Simulation summary

## non-crystalline In-Ga oxide of metal composition In:Ga = 1:2, In atom (bonded to 5 O; 3.99 Å from the defect) at an O vacancy (charge +2; the missing O was bonded to 2 Ga; nearest metals Ga at 1.9 Å, Ga at 2.7 Å, Ga at 2.8 Å, In at 2.8 Å and Ga at 3.1 Å)
DFT (r2SCAN) results
remark: not checked against measurements; a learned potential made the glass; without the cell's charged background, about 0.2 eV higher per unit of positive charge; with the core hole its sign may differ
initial-state chemical shift of the In 1s binding energy from its mean in the defect-free film: 0.39 eV
In 1s BE shift (initial state only, same atom, defective minus pristine): -0.04 eV

## amorphous 3:2:1 indium-gallium-zinc oxide, In atom (bonded to 5 O; to 6 O without the defect; 2.86 Å from the defect) at interstitial H (charge -1; as a hydroxyl; nearest metals Zn at 2.4 Å, Ga at 2.4 Å, Ga at 2.5 Å, Ga at 2.7 Å and In at 2.9 Å)
DFT (r2SCAN) results
remark: not checked against measurements; a learned potential made the glass; metals trap two of the electrons, and in HSE06 such forms are almost never as stable as charge +1; includes a lasting rearrangement of the glass; without the cell's charged background, about 0.2 eV higher per unit of positive charge; with the core hole its sign may differ
initial-state chemical shift of the In 1s binding energy from its mean in the defect-free film: -0.12 eV
In 1s BE shift (initial state only, same atom, defective minus pristine): 0.11 eV

## non-crystalline In-Zn oxide of metal composition In:Zn = 2:1, In atom (with a share of the trapped electrons; neighbours O at 2.13, 2.13, 2.15 and 2.53 Å; nearest metal In at 2.84 Å; 2.26 Å from the defect) at an O vacancy holding one H (charge -1; as H on metal; the missing O was bonded to 4 In; nearest metals In at 2.0 Å, In at 2.2 Å, In at 2.3 Å, In at 2.6 Å and Zn at 3.5 Å)
DFT (r2SCAN) results
remark: not checked against measurements; a learned potential made the glass; it may ionize in a larger cell; metals trap two of the electrons, and in HSE06 such forms are almost never as stable as charge +1; without the cell's charged background, about 0.2 eV higher per unit of positive charge; with the core hole its sign may differ
initial-state chemical shift of the In 1s binding energy from its mean in the defect-free film: 0.27 eV
In 1s BE shift (initial state only, same atom, defective minus pristine): 0.16 eV

## amorphous 2:3:1 indium-gallium-zinc oxide, In atom (bonded to 5 O; 3.35 Å from the defect) at interstitial H (charge +1; as a hydroxyl; nearest metals Ga at 2.5 Å, In at 2.6 Å, In at 2.6 Å, In at 2.8 Å and Zn at 3.2 Å)
DFT (r2SCAN) results
remark: not checked against measurements; a learned potential made the glass; includes a lasting rearrangement of the glass; without the cell's charged background, about 0.2 eV higher per unit of positive charge; with the core hole its sign may differ
initial-state chemical shift of the In 1s binding energy from its mean in the defect-free film: 0.28 eV
In 1s BE shift (initial state only, same atom, defective minus pristine): 0.09 eV

## amorphous 3:1:2 indium-gallium-zinc oxide, In atom (bonded to 6 O; 3.28 Å from the defect) at an O vacancy with one H 2.3 Å away (charge -1; as H on metal; the missing O was bonded to 3 In and 1 Ga; the metals nearest to the vacant site are Ga at 1.8 Å, In at 2.1 Å, In at 2.3 Å, In at 2.7 Å and Zn at 3.0 Å)
DFT (r2SCAN) results
remark: not checked against measurements; a learned potential made the glass; the structure isn't a minimum in HSE06; it may ionize in a larger cell; metals trap two of the electrons, and in HSE06 such forms are almost never as stable as charge +1; without the cell's charged background, about 0.2 eV higher per unit of positive charge; with the core hole its sign may differ
initial-state chemical shift of the In 1s binding energy from its mean in the defect-free film: 0.01 eV
In 1s BE shift (initial state only, same atom, defective minus pristine): -0.06 eV

## amorphous 2:1:2 indium-gallium-zinc oxide, In atom (bonded to 4 O; to 5 O without the defect; 2.59 Å from the defect) at interstitial H (charge -1; as a hydroxyl; nearest metals In at 2.6 Å, In at 2.7 Å, Ga at 2.7 Å, In at 2.8 Å and In at 3.0 Å)
DFT (r2SCAN) results
remark: not checked against measurements; a learned potential made the glass; it may ionize in a larger cell; metals trap two of the electrons, and in HSE06 such forms are almost never as stable as charge +1; includes a lasting rearrangement of the glass; without the cell's charged background, about 0.2 eV higher per unit of positive charge; with the core hole its sign may differ
initial-state chemical shift of the In 1s binding energy from its mean in the defect-free film: 0.26 eV
In 1s BE shift (initial state only, same atom, defective minus pristine): 0.45 eV

## non-crystalline In-Ga oxide of metal composition In:Ga = 3:1, In atom (bonded to 6 O; 3.96 Å from the defect) at an O vacancy holding one H (charge +1; as H on metal; the missing O was bonded to 3 In and 1 Ga; nearest metals In at 2.1 Å, Ga at 2.2 Å, In at 2.2 Å, In at 2.5 Å and In at 3.4 Å)
DFT (r2SCAN) results
remark: not checked against measurements; a learned potential made the glass; without the cell's charged background, about 0.2 eV higher per unit of positive charge; with the core hole its sign may differ
initial-state chemical shift of the In 1s binding energy from its mean in the defect-free film: -0.06 eV
In 1s BE shift (initial state only, same atom, defective minus pristine): 0.11 eV

## amorphous In-Ga-Zn oxide (In:Ga:Zn = 1:2:1), In atom (bonded to 6 O; 3.38 Å from the defect) at an O vacancy with two H 2.2 and 4.7 Å away (charge +2; as one H on metal and a hydroxyl; the missing O was bonded to 2 In, 1 Ga and 1 Zn; the metals nearest to the vacant site are Zn at 2.0 Å, Ga at 2.1 Å, In at 2.5 Å, In at 2.9 Å and Ga at 3.2 Å)
DFT (r2SCAN) results
remark: not checked against measurements; a learned potential made the glass; without the cell's charged background, about 0.2 eV higher per unit of positive charge; with the core hole its sign may differ
initial-state chemical shift of the In 1s binding energy from its mean in the defect-free film: -0.20 eV
In 1s BE shift (initial state only, same atom, defective minus pristine): 0.12 eV